Na2TlIn6 in R-3m; DFT (r2SCAN); reflectance (λ = 450 nm): 75 %; reflectance (λ = 550 nm): 76 %; reflectance (λ = 633 nm): 80 %; reflectance (λ = 650 nm): 80 %